Simulation summary

Q: What does PET-MAD-S 1.6 (machine-learned potential) give for AlGa₃In₂As₆ (P3m1, No. 156)?
A: The formation energy is -0.42 eV per atom.

Q: What does DFT-PBEsol give for V₂Pb₃O₇ (I4/mmm, No. 139)?
A: The formation energy is -1.78 eV per atom.

Task: estimate the DFT-PBE result for SiGe (P-6m2) (+1.6% biaxial strain in the (0001) plane, other dimensions held).
Answer: energy relative to the unstrained cell 6.665 meV/atom and mean in-plane stress, positive in tension 2.917 GPa

Q: What does SCAN give for hexagonal Co₂Ge (P6₃/mmc, No. 194)?
A: The density of states within about 0.2 eV of the Fermi level is 0.846 states/eV per atom.

Task: estimate the GFN1-xTB (tight binding) result for TiGeSi₄N₈ (F4̄3m, No. 216).
Answer: volume 9.3 Å³ per atom

Q: What does DFT-PBEsol give for ordered Sn₀.₂Si₀.₃Ge₀.₅ (Imm2, No. 44) (+1% (001) biaxial strain)?
A: The calculated band gap is 0.00 eV.

Task: estimate the PBE+D3(BJ) result for Pt₃NbS₆Se₂ (P2/m, No. 10) (under biaxial strain of -3% in the (100) plane, other dimensions fixed).
Answer: mean distance to the nearest neighbour 2.415 Å, shortest distance from Nb to its first shell of neighbours 2.438 Å and longest distance from Nb to its first shell of neighbours 2.469 Å

In experiments on AlCe3 (P63/mmc), the formation enthalpy is -22 kcal/mol, or -0.239 eV/atom (298 K).
Task: estimate the DFT-PBE result for hexagonal AlCe₃.
Answer: formation energy -0.16 eV per atom

Task: estimate the DFT-HSE06 result for a sheet of MoWS4 (+1.5% biaxial strain in its plane).
Answer: electron affinity 4.09 eV

Q: What does WC give for Fe₂Ni (Fm3̄m, No. 225)?
A: The magnetic moment is 2.11 μB per atom.

Task: estimate the rigid-ion Morse (force field) result for Zr₂SrBaO₆ (Amm2, No. 38) (relaxed from orthorhombic Amm2) (remark: doubtful).
Answer: volume 14.6 Å³ per atom

Task: estimate the DFT-PBE result for SrBF₄I (F4̄3m, No. 216).
Answer: lattice constant a 8.013 Å, density 3.891 g/cm³ and mean distance to the nearest neighbour 1.969 Å

Q: What does DFT-PBEsol give for ordered Zr₀.₂₅Ti₀.₇₅O₂ (P4̄m2, No. 115) (+1.5% uniaxial deformation along [110], cell otherwise fixed)?
A: The calculated smallest direct gap is 2.153 eV.

Q: What does PBE+U give for Pb₉NdGd (Pmmn, No. 59)?
A: The lattice constant a is 4.913 Å, the lattice constant b is 10.72 Å and the lattice constant c is 13.71 Å.

Task: estimate the DFT-PBE result for Cd₄Mg₃S₂Se₅ (R3m, No. 160) (with the lattice vectors of Mg₃Zn₄S₂Se₅).
Answer: mean distance to the nearest neighbour 2.473 Å and mean distance from the Cd site to its 4 nearest neighbours 2.531 Å

Measurements on unstrained SiO2 (α-quartz, P3121) find a = 4.913, c = 5.405 Å. Measurements on unstrained SiO2 (β-quartz (low-temperature form, trigonal), P3121) find a density of 2.65 g/cm³ (293 K).
Q: What does DFT-PBE give for alpha-quartz SiO2 (P3221) (-1% biaxial strain in the (0001) plane)?
A: The lattice constant a is 4.979 Å, the lattice constant c is 5.528 Å, the density is 2.522 g/cm³, the mean distance to the nearest neighbour is 1.625 Å, the shortest distance from Si to its first shell of neighbours is 1.625 Å and the longest distance from Si to its first shell of neighbours is 1.628 Å.

Task: estimate the MACE-MPA-0 (machine-learned potential) result for Ni₃Y₂SbCl (R3m, No. 160).
Answer: volume 18.8 Å³ per atom

Q: What does DFT-PBE give for RuVSi (Ima2, No. 46)?
A: The lattice constant a is 6.914 Å, the lattice constant b is 11.06 Å and the lattice constant c is 6.389 Å.

Task: estimate the PBE+D2 result for Sn₃Ge₅Se₇Te (Pm, No. 6) (remark: doubtful: it includes the strain energy of another functional's geometry).
Answer: formation energy -0.32 eV per atom

Task: estimate the DFT-PBEsol result for Ta3AlC (Pm-3m).
Answer: density 12.56 g/cm³, mean distance to the nearest neighbour 2.303 Å, lattice constant a 4.253 Å and mean distance from the Ta site to its 2 nearest neighbours 2.127 Å

Experiment gives CdY2Se4 (Fd-3m) a = 11.65 Å (spinel).
Task: estimate the DFT (LDA) result for CdY₂Se₄ (Fd3̄m, No. 227).
Answer: lattice constant a 11.48 Å, density 5.324 g/cm³, mean distance to the nearest neighbour 2.660 Å, shortest distance from Y to its first shell of neighbours 2.804 Å and longest distance from Y to its first shell of neighbours 2.804 Å

Q: What does DFT (LDA) give for CoSbS₂Te₂ (P6̄m2, No. 187)?
A: The density of states within about 0.2 eV of the Fermi level is 0.568 states/eV per atom.

Task: estimate the WC result for SrLi₄ (P6₃/mmc, No. 194).
Answer: density of states within about 0.4 eV of the Fermi level 0.617 states/eV per atom

Task: estimate the DFT-PBE result for rock salt CdS.
Answer: energy relative to the wurtzite structure 136.7 meV/atom